Relaxed structures from a DFT study of dicobalt hexacarbonyl tert-butylacetylene adsorbed on α-cristobalite SiO2(101) with 2.4 OSiMe3 and 2.4 OH per nm²

They can include metastable forms and reference structures, such as a clean host or a free molecule. Learned potentials proposed many of the starting structures, and made any amorphous part.

A slab (C24Co2H58O70Si36), relaxed in r2SCAN+rVV10 with the first 40 atoms held:
190
Lattice="12.8567 0 0 -2.0524 12.6918 0 0 0 36" pbc="T T F"
H 7.08 2.814 5
H 3.353 5.987 5
H -0.375 9.16 5
H 8.755 12.333 5
H 1.73 0.184 5.474
H 10.859 3.357 5.474
H 7.132 6.53 5.474
H 3.405 9.703 5.474
O 5.86 1.102 6.332
O 2.133 4.275 6.332
O 11.262 7.448 6.332
O 7.535 10.621 6.332
Si 6.589 2.542 6.355
Si 2.862 5.715 6.355
Si -0.866 8.888 6.355
Si 8.264 12.061 6.355
Si 2.254 0.294 6.843
O 9.267 0.518 6.773
Si 11.383 3.467 6.843
O 5.539 3.691 6.773
Si 7.656 6.64 6.843
O 1.812 6.864 6.773
Si 3.929 9.813 6.843
O 10.941 10.037 6.773
O 0 2.816 6.898
O 9.129 5.989 6.898
O 5.402 9.162 6.898
O 1.675 12.335 6.898
Si 5.232 0.017 7.345
O 2.383 1.84 7.29
Si 1.505 3.19 7.345
O 11.512 5.013 7.29
Si 10.634 6.363 7.345
O 7.785 8.186 7.29
Si 6.907 9.536 7.345
O 4.058 11.358 7.29
O 7.806 2.577 7.414
O 4.078 5.75 7.414
O 0.351 8.923 7.414
O 9.48 12.096 7.414
Si 9.104 1.724 7.831
Si 5.377 4.892 7.848
Si 1.648 8.068 7.84
O 10.411 2.671 7.866
O 6.681 5.845 7.866
O 2.957 9.014 7.866
Si 10.777 11.234 7.855
O -0.774 12.189 7.866
O 5.28 0.639 8.833
O 1.534 3.8 8.847
O 10.689 6.998 8.83
O 6.918 10.147 8.85
O 8.881 1.126 9.305
O 5.185 4.299 9.337
O 1.425 7.483 9.325
O 10.579 10.639 9.345
O 9.592 5.071 10.197
O 2.102 11.413 10.212
Si 4.823 0.191 10.315
O 0.483 1.891 10.297
Si 10.24 6.55 10.313
O 5.845 8.235 10.273
Si 6.488 9.716 10.348
Si 1.121 3.374 10.351
O 11.093 0.577 10.653
Si 9.598 1.169 10.745
O 3.61 6.925 10.695
O 7.367 3.773 10.76
Si 5.854 4.33 10.808
Si 2.119 7.533 10.78
O -0.123 10.091 10.789
Si -1.631 10.667 10.83
O 3.719 1.231 10.866
O 0.019 4.398 10.944
O 9.127 7.574 10.875
O 5.389 10.731 10.966
O 6.091 0.237 11.31
Si 12.548 0.885 11.291
O 9.691 2.681 11.323
O 2.4 3.437 11.334
Si 8.876 4.074 11.256
O 11.502 6.585 11.316
Si 5.08 7.23 11.288
O 7.758 9.757 11.34
Si 1.38 10.432 11.287
O 5.902 5.843 11.395
O 2.211 9.044 11.358
O -1.558 12.181 11.403
O 8.715 0.257 11.723
Si 3.627 2.513 11.845
O 4.985 3.391 11.784
O 1.245 6.625 11.777
O 10.332 9.746 11.813
Si -0.096 5.728 11.86
Si 8.987 8.85 11.865
Si 5.304 12.085 11.854
O 12.448 1.493 12.791
O 8.948 4.698 12.752
O 5.029 7.836 12.794
O 1.43 11.086 12.765
H 12.085 2.378 12.899
H 8.456 5.506 12.924
H 4.572 8.672 12.932
H 0.912 11.877 12.941
O 3.38 1.991 13.345
O 8.712 8.313 13.35
O -0.296 5.318 13.402
O 5.146 11.769 13.422
H 7.732 2.232 13.535
H -0.057 8.38 13.646
H 6.061 1.834 13.935
H 11.077 8.064 13.871
H 9.973 0.592 14.128
H 3.615 5 14.089
H 6.619 6.1 14.064
H 6.364 9.877 14.183
C 7.088 1.8 14.305
C -0.801 7.977 14.34
H 0.838 3.454 14.512
H 5.089 4.164 14.58
Si 7.628 0.06 14.708
O -0.797 11.668 14.669
C 4.037 4.317 14.832
Si -0.346 6.232 14.797
Si 7.954 8.062 14.803
Si 3.168 2.67 14.851
C 7.294 6.323 14.894
C 9.478 0.071 14.95
H 8.062 5.55 14.955
H 2.072 6.747 14.975
H 7.857 11.764 15.02
H 0.889 1.781 15.059
C 6.564 9.268 15.063
H 7.157 2.452 15.181
C 1.344 2.765 15.191
H -0.793 8.626 15.22
H 5.64 8.744 15.317
O 2.129 9.643 15.258
H 10.31 5.282 15.432
C 1.315 6.313 15.631
H 3.994 4.818 15.802
H 6.692 6.245 15.805
C -0.882 11.542 15.801
H 9.724 0.602 15.875
C 11.3 5.332 15.89
H 6.808 9.941 15.887
H 3.562 0.533 16.04
H 5.025 1.522 16.032
H 11.651 4.305 16.023
H 1.672 5.346 15.978
H 9.718 9.292 16.006
H 3.617 11.991 15.983
C 3.94 1.556 16.119
C 9.215 8.333 16.145
H 1.157 3.092 16.218
H 9.975 7.553 16.16
C 4.684 12.076 16.195
C 1.693 9.897 16.28
H 1.226 6.968 16.505
H 5.049 11.085 16.468
H 11.205 5.778 16.883
H 6.853 0.04 17.06
H 3.7 1.917 17.122
H 8.72 8.35 17.121
H -1.167 8.581 17.558
Co -1.021 11.371 17.574
C 10.09 11.39 17.713
O 8.95 11.406 17.803
C -0.709 9.484 17.931
Co 1.098 10.192 17.948
C 1.39 0.284 18.257
C 2.001 11.591 18.581
O 1.581 1.313 18.719
C 2 8.895 18.693
O 2.562 12.485 19.019
C -0.521 10.185 19.06
O 2.614 8.047 19.155
H 9.941 9.73 20.192
H -1.058 7.976 20.513
C -0.799 10.14 20.534
H 10.31 11.441 20.468
C 10.565 10.422 20.762
H 0.584 8.497 20.925
H -0.144 12.179 20.918
C -0.475 8.729 21.046
H 1.102 10.954 21.197
C 0.036 11.17 21.293
H 10.33 10.302 21.822
H -0.714 8.661 22.11
H -0.221 11.15 22.354

A slab (C24Co2H58O70Si36), relaxed in r2SCAN+rVV10 with the first 40 atoms held:
190
Lattice="12.8567 0 0 -2.0524 12.6918 0 0 0 36" pbc="T T F"
H 7.08 2.814 5
H 3.353 5.987 5
H -0.375 9.16 5
H 8.755 12.333 5
H 1.73 0.184 5.474
H 10.859 3.357 5.474
H 7.132 6.53 5.474
H 3.405 9.703 5.474
O 5.86 1.102 6.332
O 2.133 4.275 6.332
O 11.262 7.448 6.332
O 7.535 10.621 6.332
Si 6.589 2.542 6.355
Si 2.862 5.715 6.355
Si -0.866 8.888 6.355
Si 8.264 12.061 6.355
Si 2.254 0.294 6.843
O 9.267 0.518 6.773
Si 11.383 3.467 6.843
O 5.539 3.691 6.773
Si 7.656 6.64 6.843
O 1.812 6.864 6.773
Si 3.929 9.813 6.843
O 10.941 10.037 6.773
O 0 2.816 6.898
O 9.129 5.989 6.898
O 5.402 9.162 6.898
O 1.675 12.335 6.898
Si 5.232 0.017 7.345
O 2.383 1.84 7.29
Si 1.505 3.19 7.345
O 11.512 5.013 7.29
Si 10.634 6.363 7.345
O 7.785 8.186 7.29
Si 6.907 9.536 7.345
O 4.058 11.358 7.29
O 7.806 2.577 7.414
O 4.078 5.75 7.414
O 0.351 8.923 7.414
O 9.48 12.096 7.414
Si 9.103 1.721 7.84
Si 5.376 4.891 7.846
Si 1.648 8.07 7.834
O 10.41 2.67 7.867
O 6.682 5.842 7.866
O 2.958 9.015 7.865
Si 10.777 11.235 7.855
O -0.774 12.189 7.865
O 5.283 0.634 8.837
O 10.677 6.988 8.834
O 6.972 10.146 8.843
O 1.504 3.795 8.858
O 8.882 1.123 9.318
O 5.166 4.296 9.331
O 1.417 7.49 9.315
O 10.583 10.641 9.345
O 9.634 5.046 10.244
O 5.908 8.194 10.221
O 2.102 11.396 10.207
Si 4.83 0.17 10.314
O 0.469 1.884 10.306
Si 10.261 6.536 10.325
Si 6.524 9.684 10.323
Si 1.115 3.363 10.371
O 3.641 6.948 10.62
O 11.075 0.574 10.694
O 7.37 3.776 10.697
Si 9.572 1.145 10.775
Si 5.857 4.32 10.791
Si 2.145 7.529 10.75
O -0.12 10.091 10.794
Si -1.628 10.669 10.831
O 3.727 1.2 10.884
O 9.146 7.55 10.904
O 5.389 10.694 10.872
O 0.028 4.367 11.036
Si 5.105 7.226 11.242
O 6.094 0.192 11.315
Si 12.54 0.882 11.312
O 2.42 3.413 11.323
Si 8.857 4.059 11.269
O 11.548 6.595 11.294
Si 1.385 10.421 11.289
O 9.64 2.649 11.375
O 5.893 5.825 11.394
O 2.209 9.029 11.363
O 7.76 9.728 11.358
O -1.557 12.181 11.407
O 8.697 0.203 11.743
O 1.306 6.583 11.736
Si 3.646 2.498 11.844
O 5.01 3.364 11.773
O 10.335 9.748 11.81
Si 5.298 12.002 11.821
Si -0.066 5.746 11.882
Si 9.003 8.835 11.883
O 5.025 7.863 12.731
O 12.469 1.487 12.812
O 8.848 4.677 12.767
H 4.655 8.745 12.841
O 1.443 11.073 12.774
H 8.486 5.56 12.889
H 1.06 11.947 12.904
H 11.97 2.293 12.971
H 0.087 8.606 13.266
O 5.106 11.529 13.344
O 3.419 1.986 13.351
O 8.747 8.299 13.37
O -0.259 5.507 13.465
H 7.765 1.938 13.863
H 11.319 8.307 13.869
H 6.045 1.574 14.032
H 2.5 6.858 14.141
C -0.482 8.283 14.14
H 4.172 4.868 14.291
H 7.799 12.552 14.299
H 1.121 3.814 14.359
C 7.023 1.454 14.505
H 6.317 9.568 14.544
Si 0.086 6.601 14.687
H 5.437 3.769 14.835
Si 5.392 12.348 14.769
Si 3.248 2.632 14.875
H 7.421 5.792 14.9
H -0.315 9.032 14.919
H 0.848 2.2 14.997
O 10.801 2.833 14.975
C 4.409 4.086 15.017
C 1.912 6.679 15.043
Si 8.29 8.113 14.951
C 1.466 3.093 15.1
H 9.178 5.76 15.066
H 5.83 7.97 15.085
C 6.568 8.759 15.23
C 7.208 12.238 15.165
C 8.275 6.294 15.363
O 10.691 12.567 15.406
H 7.01 1.997 15.454
H 2.283 5.771 15.517
H 7.531 11.239 15.456
H 9.71 10.024 15.643
H 2.102 7.512 15.727
H 3.273 11.519 15.696
H 3.107 0.389 15.898
H 9.505 0.222 15.986
H 4.365 4.536 16.013
C 9.504 9.025 16.034
C 4.31 11.528 16.037
H 4.725 1.061 16.129
C 3.664 1.306 16.111
C 10.683 2.69 16.101
H 1.295 3.519 16.093
H 10.977 5.978 16.08
H 10.456 8.501 16.119
C -0.798 6.008 16.212
H 4.616 10.491 16.186
H 6.476 9.137 16.252
H 8.16 6.184 16.446
C 12.391 0.148 16.456
H -0.466 5.002 16.48
H 9.089 9.132 17.04
H 4.35 12.035 17.003
H 3.384 1.634 17.116
H -0.586 6.666 17.059
Co 10.502 2.476 17.87
Co 11.893 0.474 18.145
C 8.897 1.753 18.123
O 7.861 1.298 18.289
H 0.369 2.927 18.325
C 10.132 4.131 18.307
C 8.543 11.983 18.445
C 12.338 2.334 18.484
O 9.866 5.207 18.589
O 7.705 11.226 18.623
C -1.646 12.373 18.89
O -0.737 11.845 19.34
C 11.516 1.891 19.449
H 9.22 1.327 20.876
C 11.305 1.937 20.933
H 10.044 3.712 20.942
H 11.778 4.068 20.989
H 8.303 12.684 21.125
H 0.592 2.089 21.306
C 11.003 3.385 21.343
H -0.039 0.436 21.399
C 10.15 1.036 21.367
C 12.6 1.481 21.623
H 10.003 1.111 22.446
H 10.956 3.454 22.432
H 12.491 1.577 22.705
